1. orthorhombic ordered Mg0.5Zn0.5CaO2 (Pmm2, #25): rev-vdW-DF2 harmonic average of the effective mass of holes over crystal directions 1.333 m_e
2. tetragonal ordered Hf0.75Zr0.25O2 (P-4m2, #115): DFT (r2SCAN) electron band mass 1.07 m_e
3. CoNiCu3 (Imm2), +5.4% shear strain between [001] and [010]: PET-OMat-S (machine-learned potential) E_strain 9.947 meV per atom, shear component of the stress tensor 5.195 GPa
4. monoclinic ZrSn3S8 (Cm, #8): HSE06+D3(BJ) calculated band gap 1.10 eV
5. Mg3Zn3S5Se (P1), +2.4% uniaxial strain along [100]: hybrid DFT (HSE06) atomic volume 22.0 Å³ per atom
6. SrPbBi2 (P4/mmm): hybrid DFT (HSE06) bulk elastic modulus 42 GPa
7. ReO3-type scandium(III) fluoride, -3% [110] uniaxial strain, lateral dimensions fixed: DFT-PBEsol εs 8.3
8. cubic Zr3InN (Pm-3m, #221): PET-OMAD-S (machine-learned potential) atomic volume 17.8 Å³ per atom
9. CuSO4 (C2/c): hybrid DFT (HSE06) strong-absorption onset (α = 10 μm⁻¹) 4.642 eV, R(589 nm) 7.489 %, refractive index at 589 nm 1.754, imaginary refractive index (589 nm) 0.000, refractive index at 193 nm 1.342, imaginary refractive index (193 nm) 0.414 [observed: CuSO4 (orthorhombic): refractive index 1.739 (single value listed)]
10. Sc4C3P (R-3m): DFT (r2SCAN) elastic tensor component C33 189.0 GPa, elastic tensor component C44 78.18 GPa, νH 0.289, longitudinal sound speed in the polycrystalline material 7.862 km s⁻¹, vt (polycrystal) 4.285 km s⁻¹, ΘD (elastic) 587.6 K
11. trigonal B6P3NSb2 (P3m1, #156): MACE-MPA-0 (machine-learned potential) (remark: without LO-TO splitting) highest-frequency Γ mode without LO–TO splitting 955 cm^-1
12. L12 Ti3Au: vdW-DF-cx enthalpy of formation -0.27 eV/atom
13. hexagonal MoAu5 (P-62m, #189): MACE-MPA-0 (machine-learned potential) atomic volume 17.6 Å³ per atom
14. beta-V2O5 (P21/m), +2% biaxial strain in the (001) plane: vdW-DF-C09 harmonic average of the effective mass of holes over crystal directions 2.187 m_e
15. orthorhombic ordered Si0.5Ge0.5 (Pmma, #51): BLYP ΘD (elastic) 438.0 K
16. orthorhombic Ag9Au (Pmmm, #47): r²SCAN+SOC (remark: doubtful: the k-mesh, or the interpolation on it, may be too coarse) density of states N(E) averaged over approximately EF ± 0.2 eV 0.258 states/eV per atom
17. tetragonal Ag8Cd (I4/mmm, #139): BEEF-vdW density of states N(E) averaged over approximately EF ± 0.2 eV 0.308 states/eV per atom
18. rhombohedral As10Te3 (R-3m, #166): r²SCAN+D3(BJ) ρ 6.085 g cm⁻³, mean nearest-neighbour (NN) spacing 2.650 Å, a-axis lattice constant 3.860 Å, unit-cell edge length c 71.83 Å, average As-site bond length (first coordination sphere) 2.654 Å
19. monoclinic ordered GeS0.25Se0.75 (Pm, #6), +1% uniaxial deformation along [010]: PBE0 calculated lowest direct bandgap 2.319 eV
20. monoclinic BaSnCuSe3 (P21/m, #11), (010)-plane biaxial strain: +1%: DFT (r2SCAN) longest Se bond length in the first coordination shell 2.904 Å, strain perpendicular to the (010) plane -0.658 %
21. trigonal Ca3Sc3Sn2TaO14 (P321, #150), under 12 GPa: hybrid DFT (HSE06) calculated lowest direct bandgap 4.889 eV, harmonic average of the effective mass of holes over crystal directions 1.569 m_e
22. rhombohedral ScZrP2 (R-3m, #166): DFT (r2SCAN) bulk elastic modulus 121 GPa
23. tetragonal Cu5Zn4In (P4/mmm, #123), -0.8% uniaxial deformation along [110]: MACE-MPA-0 (machine-learned potential) E_strain 0.256 meV per atom, uniaxial stress (+ tensile, − compressive) -0.746 GPa
24. monoclinic ordered Mg0.2Cd0.8S0.6Te0.1Se0.3 (Pm, #6), under 2 GPa: DFT (r2SCAN) electron band mass 0.16 m_e